Calculated properties

compound	space group	system	theory	work function [eV]
(111)-oriented Heusler GaMnRu2 surface	-	terminated by half a layer of Ga, with Ru beneath	r2SCAN	4.59
(111)-oriented A15 IrV3 surface	Pm-3n	terminated by half a layer of Ir, with 3 V beneath	r2SCAN	4.05